Computed values

r²SCAN run on Cm2O2Se (P-3m1, #164) finished: hole effective mass in the ab plane = 0.76 m0, hole eff. mass (c direction) = 4.0 m0
r²SCAN run on LuFeH5 (Cmcm, #63) finished: hole eff. mass (c direction) = 4.0 m0, effective mass of holes in the a direction = 13 m0
r²SCAN run on AgBiCdF6 (P-6, #174) finished: hole effective mass in the ab plane = 46 m0, hole eff. mass (c direction) = 7.0 m0
r2SCAN+rVV10 run on GdDyBr6 (C2, #5) finished: mh* (⊥ ab plane) = 0.68 m0, effective mass of holes in the a direction = 3.2 m0, m*h,b = 4.5 m0
r2SCAN+rVV10 run on NiN2S2 (C2/m) finished: m*h,b = 0.72 m0, effective mass of holes in the a direction = 0.80 m0
r2SCAN+U run on CsInUBr6 (P-31c, #163) finished: hole effective mass in the ab plane = 3.2 m0
r²SCAN run on RbK2Pb2F7 (C2/m, #12) finished: mh* (2° from a) = 1.8 m0, m*h,b = 2.2 m0, hole mass 2° off the ab-plane normal = 5.1 m0
r2SCAN+rVV10 run on RbNa2CuS2 (I4/mmm) finished: hole effective mass in the ab plane = 4.4 m0, hole eff. mass (c direction) = 1.2 m0
r²SCAN run on Li2Mg3PuO6 (C2/m, #12) finished: hole mass 19° off the ab-plane normal = 5.1 m0, m*h,b = 14 m0, mh* (19° from a) = 24 m0
r²SCAN run on TlSrF3 (R3c, #161) finished: hole effective mass in the ab plane = 7.9 m0, hole eff. mass (c direction) = 2.4 m0
r2SCAN+U run on ZnV2O4 (Cm, #8) finished: effective mass of holes in the a direction = 4.2 m0, m*h,b = 5.9 m0
r²SCAN run on Rb3LiPb4 (Cmcm) finished: effective mass of holes in the a direction = 0.11 m0, hole eff. mass (c direction) = 0.57 m0, m*h,b = 12 m0